Relaxed structures from a DFT study of Rh(EtCp)(chd) adsorbed on Rh(211) precovered with 7.9 O per nm²

They can include metastable forms and reference structures, such as a clean host or a free molecule. Learned potentials proposed many of the starting structures, and made any amorphous part.

A slab (C13H17O14Rh121), relaxed in rev-vdW-DF2 with the first 60 atoms held:
165
Lattice="13.4753 0 0 -2.6951 13.2031 0 0 0 30" pbc="T T F"
Rh 6.738 0 6
Rh -0.27 1.32 6
Rh 6.199 2.641 6
Rh -0.808 3.961 6
Rh 5.66 5.281 6
Rh -1.347 6.601 6
Rh 5.121 7.922 6
Rh -1.887 9.242 6
Rh 4.582 10.562 6
Rh -2.426 11.883 6
Rh 2.156 0.44 6.778
Rh 8.624 1.76 6.778
Rh 1.617 3.081 6.778
Rh 8.085 4.401 6.778
Rh 1.078 5.721 6.778
Rh 7.546 7.042 6.778
Rh 0.539 8.362 6.778
Rh 7.007 9.682 6.778
Rh 0 11.002 6.778
Rh 6.468 12.323 6.778
Rh 11.05 0.88 7.556
Rh 4.043 2.2 7.556
Rh 10.511 3.521 7.556
Rh 3.504 4.841 7.556
Rh 9.972 6.161 7.556
Rh 2.965 7.482 7.556
Rh 9.433 8.802 7.556
Rh 2.426 10.122 7.556
Rh 8.894 11.443 7.556
Rh 1.887 12.763 7.556
Rh 0 0 8.334
Rh 6.468 1.32 8.334
Rh -0.539 2.641 8.334
Rh 5.929 3.961 8.334
Rh -1.078 5.281 8.334
Rh 5.39 6.601 8.334
Rh -1.617 7.922 8.334
Rh 4.851 9.242 8.334
Rh -2.156 10.562 8.334
Rh 4.312 11.883 8.334
Rh 8.894 0.44 9.112
Rh 1.887 1.76 9.112
Rh 8.355 3.081 9.112
Rh 1.347 4.401 9.112
Rh 7.816 5.721 9.112
Rh 0.808 7.042 9.112
Rh 7.277 8.362 9.112
Rh 0.27 9.682 9.112
Rh 6.738 11.002 9.112
Rh -0.269 12.323 9.112
Rh 4.312 0.88 9.89
Rh 10.78 2.2 9.89
Rh 3.773 3.521 9.89
Rh 10.241 4.841 9.89
Rh 3.234 6.161 9.89
Rh 9.702 7.482 9.89
Rh 2.695 8.802 9.89
Rh 9.163 10.122 9.89
Rh 2.156 11.443 9.89
Rh 8.624 12.763 9.89
Rh 12.642 3.966 10.632
Rh 5.661 5.268 10.617
Rh -1.348 6.624 10.639
Rh 5.115 7.896 10.641
Rh 4.023 13.19 10.65
Rh 13.189 1.347 10.671
Rh 6.184 2.624 10.688
Rh 11.572 9.255 10.662
Rh 4.57 10.528 10.659
Rh 11.044 11.899 10.662
Rh 2.139 0.462 11.408
Rh 8.589 1.739 11.43
Rh 8.074 4.398 11.41
Rh 1.069 5.733 11.38
Rh 7.553 7.029 11.398
Rh 0.528 8.375 11.406
Rh 6.989 9.66 11.402
Rh -0.015 11.013 11.398
Rh 6.446 12.316 11.379
Rh 1.568 3.093 11.477
Rh 11.027 0.864 12.145
Rh 4.033 2.237 12.16
Rh 10.487 3.521 12.163
Rh 3.498 4.853 12.16
Rh 9.964 6.179 12.208
Rh 2.932 7.484 12.191
Rh 9.449 8.805 12.227
Rh 2.387 10.14 12.173
Rh 8.877 11.438 12.201
Rh 1.837 12.771 12.212
Rh 12.357 5.35 12.934
Rh 13.372 0.065 13.017
Rh 5.452 6.543 12.964
Rh 11.797 7.961 13.043
Rh 4.878 9.118 13.005
Rh 11.265 10.617 13.02
Rh 4.3 11.785 12.966
Rh 6.463 1.272 13.083
Rh 12.882 2.766 13.107
Rh 5.946 3.903 13.086
Rh 8.364 3.02 13.685
Rh 7.34 8.345 13.706
Rh 6.731 10.904 13.718
Rh 8.82 0.386 13.833
Rh 1.372 4.522 13.802
Rh 7.925 5.691 13.839
Rh 1.807 1.905 13.852
Rh 0.856 7.187 13.886
Rh 0.277 9.837 13.926
Rh -0.302 12.474 13.913
Rh 10.69 2.079 14.542
Rh 3.782 3.647 14.524
Rh 10.335 4.663 14.49
O 6.076 5.351 14.476
Rh 9.084 10.129 14.494
Rh 8.555 12.697 14.461
Rh 4.244 1.096 14.6
O -0.054 5.591 14.59
Rh 3.388 6.487 14.637
Rh 9.691 7.515 14.632
Rh 2.751 9.054 14.612
O 0.887 0.368 14.677
O -0.622 8.223 14.677
O -1.212 10.923 14.683
Rh 2.27 11.771 14.672
O 5.351 11.886 14.66
O 5.939 0.291 14.905
O 12.045 3.37 14.881
O 4.444 8.163 14.856
O 2.594 4.957 15.43
O 9.992 0.569 15.541
O 2.936 2.132 15.54
O 1.549 10.213 15.536
O 10.628 6.116 15.771
H 7.084 8.246 15.9
H 8.292 2.605 16.323
H 10.859 10.413 16.423
Rh 8.855 5.626 16.546
C 9.902 9.884 16.459
H 6.185 4.298 16.559
C 9.934 8.444 16.608
C 8.685 10.602 16.6
H 6.541 10.404 16.815
H 8.767 11.679 16.794
H 10.917 8.04 16.875
C 8.231 3.464 16.994
C 7.421 8.421 16.951
C 7.104 4.337 17.14
C 8.764 7.745 17.189
C 7.467 9.939 17.191
H 10.776 2.539 17.259
H 11.896 4.796 17.441
H 6.632 7.974 17.573
C 9.254 3.862 17.922
C 10.58 3.197 18.119
C 7.413 5.271 18.163
C 11.755 4.156 18.324
H 8.935 7.563 18.263
H 7.492 10.137 18.282
H 12.682 3.589 18.482
H 6.749 6.049 18.531
C 8.742 4.987 18.647
H 10.483 2.529 18.996
H 11.605 4.804 19.201
H 9.261 5.516 19.443

A slab (O14Rh120), relaxed in rev-vdW-DF2 with the first 60 atoms held:
134
Lattice="13.4753 0 0 -2.6951 13.2031 0 0 0 30" pbc="T T F"
Rh 6.738 0 6
Rh -0.27 1.32 6
Rh 6.199 2.641 6
Rh -0.808 3.961 6
Rh 5.66 5.281 6
Rh -1.347 6.601 6
Rh 5.121 7.922 6
Rh -1.887 9.242 6
Rh 4.582 10.562 6
Rh -2.426 11.883 6
Rh 2.156 0.44 6.778
Rh 8.624 1.76 6.778
Rh 1.617 3.081 6.778
Rh 8.085 4.401 6.778
Rh 1.078 5.721 6.778
Rh 7.546 7.042 6.778
Rh 0.539 8.362 6.778
Rh 7.007 9.682 6.778
Rh 0 11.002 6.778
Rh 6.468 12.323 6.778
Rh 11.05 0.88 7.556
Rh 4.043 2.2 7.556
Rh 10.511 3.521 7.556
Rh 3.504 4.841 7.556
Rh 9.972 6.161 7.556
Rh 2.965 7.482 7.556
Rh 9.433 8.802 7.556
Rh 2.426 10.122 7.556
Rh 8.894 11.443 7.556
Rh 1.887 12.763 7.556
Rh 0 0 8.334
Rh 6.468 1.32 8.334
Rh -0.539 2.641 8.334
Rh 5.929 3.961 8.334
Rh -1.078 5.281 8.334
Rh 5.39 6.601 8.334
Rh -1.617 7.922 8.334
Rh 4.851 9.242 8.334
Rh -2.156 10.562 8.334
Rh 4.312 11.883 8.334
Rh 8.894 0.44 9.112
Rh 1.887 1.76 9.112
Rh 8.355 3.081 9.112
Rh 1.347 4.401 9.112
Rh 7.816 5.721 9.112
Rh 0.808 7.042 9.112
Rh 7.277 8.362 9.112
Rh 0.27 9.682 9.112
Rh 6.738 11.002 9.112
Rh -0.269 12.323 9.112
Rh 4.312 0.88 9.89
Rh 10.78 2.2 9.89
Rh 3.773 3.521 9.89
Rh 10.241 4.841 9.89
Rh 3.234 6.161 9.89
Rh 9.702 7.482 9.89
Rh 2.695 8.802 9.89
Rh 9.163 10.122 9.89
Rh 2.156 11.443 9.89
Rh 8.624 12.763 9.89
Rh 12.644 3.964 10.634
Rh 5.655 5.262 10.619
Rh -1.342 6.623 10.631
Rh 5.112 7.891 10.64
Rh 11.574 9.258 10.649
Rh 4.027 13.186 10.65
Rh 13.19 1.348 10.673
Rh 6.186 2.615 10.684
Rh 4.572 10.524 10.661
Rh 11.044 11.898 10.66
Rh 2.14 0.458 11.409
Rh 8.593 1.731 11.436
Rh 8.076 4.377 11.389
Rh 1.062 5.73 11.384
Rh 7.544 7.022 11.382
Rh 0.526 8.374 11.405
Rh 6.981 9.66 11.404
Rh -0.018 11.011 11.402
Rh 6.45 12.312 11.383
Rh 1.57 3.09 11.479
Rh 11.026 0.873 12.16
Rh 4.037 2.232 12.159
Rh 10.481 3.518 12.18
Rh 3.497 4.849 12.158
Rh 9.961 6.154 12.171
Rh 2.933 7.48 12.19
Rh 9.444 8.793 12.186
Rh 2.388 10.136 12.175
Rh 8.875 11.446 12.179
Rh 1.844 12.769 12.213
Rh 12.347 5.348 12.936
Rh 13.37 0.062 13.017
Rh 5.46 6.529 12.976
Rh 11.803 7.96 13.008
Rh 4.884 9.11 13.009
Rh 11.254 10.614 13.019
Rh 4.309 11.774 12.962
Rh 6.485 1.266 13.088
Rh 12.873 2.76 13.105
Rh 5.954 3.892 13.087
Rh 8.379 3.022 13.711
Rh 7.902 5.647 13.731
Rh 7.363 8.316 13.713
Rh 8.858 0.359 13.825
Rh 1.373 4.512 13.804
Rh 6.771 10.86 13.772
Rh 1.809 1.9 13.85
Rh 0.864 7.184 13.886
Rh 0.261 9.833 13.933
Rh -0.309 12.46 13.917
Rh 9.104 10.065 14.439
Rh 3.793 3.646 14.527
O 6.114 5.317 14.491
Rh 9.665 7.463 14.518
Rh 8.604 12.625 14.498
Rh 4.248 1.084 14.599
Rh 10.703 2.067 14.603
Rh 10.355 4.686 14.574
O -0.053 5.587 14.579
Rh 3.393 6.477 14.637
Rh 2.748 9.042 14.614
O 5.372 11.869 14.633
O 0.889 0.368 14.67
O -0.628 8.208 14.653
O -1.239 10.911 14.686
Rh 2.272 11.759 14.666
O 4.445 8.159 14.839
O 5.944 0.274 14.885
O 12.007 3.406 14.889
O 2.585 4.948 15.415
O 10.043 0.51 15.523
O 2.945 2.128 15.524
O 1.542 10.203 15.52
O 10.297 6.211 15.716
